{"compound": "Ir(111) slab with a p(2×2) array of O adatoms in threefold fcc positions (¼ monolayer)", "system": "Sn atom (bonded to 4 N, and to O and Ir of the surface) of intact adsorbed Sn(NMe2)4, coverage 0.98 per nm²", "method": "r2SCAN+rVV10", "remark": "partly dissociated, with a bond stretched by over 18%", "minimum Sn–N bond length [Å]": 2.06, "distance from Sn to its farthest bonded N neighbor [Å]": 2.47, "Sn(adsorbate)-O(surface) bond distance [Å]": 2.40, "Sn(adsorbate)-Ir(surface) bond distance [Å]": 2.67, "z coordinate relative to the highest non-hydrogen atom of the slab without adsorbate [Å]": 1.5}
{"compound": "bare RuAl(110)", "system": "Sn atom (in C6H18N3Sn; bonded to 3 N, and to Ru of the surface) of reacted Sn(NMe2)4 (split into C6H18N3Sn (on Al and Ru) and C2H6N (on Al and Ru)), coverage 1.00 per nm²", "method": "r2SCAN+rVV10", "remark": "other products may be lower", "minimum Sn–N bond length [Å]": 2.05, "distance from Sn to its farthest bonded N neighbor [Å]": 2.29, "Sn(adsorbate)-Ru(surface) bond distance [Å]": 2.53, "z coordinate relative to the highest non-hydrogen atom of the slab without adsorbate [Å]": 2.5}
{"compound": "Si0.5Ge0.5(100)-(2×1) with the dangling bond of every dimer atom saturated by one H", "system": "Sn atom (in C6H18N3Sn; bonded to 3 N, and to Ge of the surface) of reacted Sn(NMe2)4 (split into C6H18N3Sn (on Ge) and C2H6N (on Si)), coverage 0.82 per nm²", "method": "r2SCAN+rVV10", "remark": "one random arrangement of the alloy; other products may be lower", "minimum Sn–N bond length [Å]": 2.03, "distance from Sn to its farthest bonded N neighbor [Å]": 2.07, "Sn(adsorbate)-Ge(surface) bond distance [Å]": 2.65, "z coordinate relative to the highest non-hydrogen atom of the slab without adsorbate [Å]": 2.7}
{"compound": "amorphous InGaZnO4 with a surface OH density of 6.9 nm⁻²", "system": "Sn atom (in C8H25N4Sn; bonded to 4 N, and to O of the surface) of reacted Sn(NMe2)4 (turned into C8H25N4Sn (with H from the slab, on Ga and O)), coverage 0.86 per nm²", "method": "r2SCAN+rVV10", "remark": "one small patch, and a learned potential made the glass; the surface is metastable, as it has a lower form; other products may be lower", "minimum Sn–N bond length [Å]": 2.03, "distance from Sn to its farthest bonded N neighbor [Å]": 2.22, "Sn(adsorbate)-O(surface) bond distance [Å]": 2.10, "z coordinate relative to the highest non-hydrogen atom of the slab without adsorbate [Å]": 1.2}
{"compound": "bare Rh(111) surface", "system": "Sn atom (in C6H18N3Sn; bonded to 3 N, and to Rh of the surface) of reacted Sn(NMe2)4 (split into C6H18N3Sn (on Rh) and C2H6N (on Rh)), coverage 1.01 per nm²", "method": "r2SCAN+rVV10", "remark": "other products may be lower", "minimum Sn–N bond length [Å]": 2.07, "distance from Sn to its farthest bonded N neighbor [Å]": 2.18, "Sn(adsorbate)-Rh(surface) bond distance [Å]": 2.50, "z coordinate relative to the highest non-hydrogen atom of the slab without adsorbate [Å]": 2.3}
{"compound": "amorphous HfO2 with a surface OH density of 6.7 nm⁻²", "system": "Sn atom (bonded to 4 N, and to O of the surface) of intact adsorbed Sn(NMe2)4, coverage 0.84 per nm²", "method": "r2SCAN+rVV10", "remark": "one small patch, and a learned potential made the glass; at best metastable, as a reacted form is lower; a bond of the surface opens", "minimum Sn–N bond length [Å]": 2.03, "distance from Sn to its farthest bonded N neighbor [Å]": 2.20, "Sn(adsorbate)-O(surface) bond distance [Å]": 2.13, "z coordinate relative to the highest non-hydrogen atom of the slab without adsorbate [Å]": 1.8}